HSE06 predicts that Co migration by the interstitial mechanism in HfSiO4 in I41/amd (path: the lowest for long-range travel along one line, charge 0) (remark: a rival form or path lies close; not checked against measurements) has a migration volume (positive if pressure raises the barrier) of 0.4 Å3.
PW6B95-D3(BJ) on a saddle from the learned potential OrbMol-v2 gives the gas-phase protolysis MoHCp(CO)3 + HI → MoCpI(CO)3 + H2 (remark: not checked against measurements; DFT didn't confirm this saddle) an electronic energy change from the separated reactants to the transition structure on the singlet potential energy surface of 109.4 kJ mol⁻¹.
HISS predicts that C interstitial (C_i) near the interface, nitrided SiO2 on 4H-SiC polar faces (0.6 Å into the amorphous SiO2 from interface 2, the C face, (000-1), of 4H-SiC against nitrided SiO2, bonded to 1 C + 3 Si at charge +2, bonded to 1 C + 2 Si at charge -4) (remark: one site in one model; one charge is only metastable; includes a wider rearrangement of the stack; its rebonding leaves an atom further out short of a bond; the defect moves or rebonds away from this site; not converged with the cell's size; the same calculation in HSE06 missed its lab check) has a -1/-3 trap level above the valence band edge of 4H-SiC of 3.98 eV, a -2/-3 trap level above the valence band edge of 4H-SiC of 3.80 eV and a -3/-4 trap level above the valence band edge of 4H-SiC of 4.86 eV.
TASK on r²SCAN geometries gives InP (F-43m) with Al on 1.56% of the In sites (3.1×10²⁰ cm⁻³) (periodic array of neutral dopants, at the undoped r2SCAN+rVV10 lattice, no spin-orbit coupling) (remark: not checked against measurements) a ratio of free-carrier concentration in the host bands to dopant concentration of 0.00.
r2SCAN predicts that an O atom (bonded to 2 In and 2 Zn; 3.67 Å from the defect) at an O vacancy (charge 0; the missing O was bonded to 3 In and 1 Zn; nearest metals In at 2.0 Å, In at 2.1 Å, In at 2.5 Å, Zn at 2.8 Å and In at 3.0 Å) in amorphous In-Zn-O with In:Zn = 2:1 (remark: such values missed their lab check; a learned potential made the glass; it may ionize in a larger cell) has a ¹⁷O QCC (C_Q) of -2.27 MHz and a quadrupole asymmetry parameter η of 0.81.
transition-state theory on r²SCAN+rVV10 predicts that an isolated Mn adatom at the A step of stepped Ag(111) (square microfacet) (remark: this method missed its lab check on barriers; the adatom is metastable, as it's lower once it enters or rearranges the surface) has a hopping rate per path along the step edge, at its foot, at 25 °C of 3e+07 s⁻¹, a hopping rate per path along the step edge, at its foot, at 100 °C of 3.2e+08 s⁻¹, a hopping rate per path along the step edge, at its foot, at 250 °C of 4.6e+09 s⁻¹ and a hopping rate per path along the step edge, at its foot, at 400 °C of 2e+10 s⁻¹.
r2SCAN predicts that an H atom (neighbours Ga at 1.53 Å (which has 3 O); nearest O at 2.55 and 2.57 Å) at interstitial H (charge -1; as H on metal; nearest metals Ga at 1.5 Å, Ga at 2.4 Å, Ga at 2.8 Å, Ga at 3.1 Å and Ga at 3.3 Å) in In-Ga-Zn oxide (amorphous, 2:3:1 metal atomic ratio) (remark: such values missed their lab check, which had only other elements; a learned potential made the glass; usually not the lowest form at this charge; includes a lasting rearrangement of the glass) has a C_Q(²H) of 0.083 MHz and a quadrupole asymmetry parameter η of 0.11.
r²SCAN+rVV10 gives the reaction O-SiH2I* + N2O → O-SiHI(OH)* + N2 (oxidant's insertion; following O-H* + SiH2I2 → O-SiH2I* + HI; the grafted Si is bonded to one O of the surface) on α-cristobalite SiO2(101) with a single-silanol surface concentration of 4.9 × 10¹⁴ cm⁻² (1.63 nm² cell) (remark: charges from the smooth valence density) an atoms-in-molecules (Bader) charge on the reacting silicon in the activated complex of 2.76 e, an atoms-in-molecules (Bader) charge on the reacting hydrogen in the activated complex of -0.40 e, an atoms-in-molecules (Bader) charge on the reacting nitrogen in the activated complex of 0.07 e and an atoms-in-molecules (Bader) charge on the reacting oxygen in the activated complex of -0.63 e.